DFT results

[PET-OMat-S (machine-learned potential)] Na2RhSbSe4 [P21/m], 2 + 2 superlattice: bulk modulus B_0 = 38 GPa
[DFT-PBEsol] InPt2Mg [P4/mmm]: calculated band gap = 0.00 eV
[TM] ReMnNd2Ge2 [P-4m2], 1/1 superlattice: magnetic moment = 1.69 μB per atom
[optPBE-vdW] Ir3Cd3Nb2 [R-3m], 1/1 superlattice: average volume per atom = 17.2 Å³ per atom
[DFT-PBEsol] ordered ZnSn0.5Ge0.5As2 [I-4], 1/1 superlattice (remark: doubtful: a label or description may not fit the structure that was computed): average volume per atom = 23.7 Å³ per atom
[DFT-HSE06] NiAs-type AlAs: N(E) within ~0.4 eV of E_F = 0.163 states/eV per atom
[DFT-HSE06] NiTa [Pmma]: calculated band gap = 0.00 eV
[DD-PBE0] M-type TaLuO4: calculated band gap = 6.30 eV